Computed values

Task: estimate the hybrid DFT (HSE06) result for Si on Hf's site near the interface of monoclinic HfO2(001) on amorphous SiO2 (0.4 Å into the monoclinic HfO2 from interface 2, at a site bonded to 7 O) (remark: one site in one model; includes a wider rearrangement of the stack; not converged with the cell's size; this method missed its lab check).
Answer: CTL (0/-2) relative to the m-HfO2 VBM 5.30 eV, depth of the 0/-2 charge transition level (CTL) below the CB edge of monoclinic HfO2 0.39 eV, 0/-2 CTL referenced to the VBM of amorphous SiO2 5.91 eV and E_CBM(a-SiO2) − ε(0/-2) 1.57 eV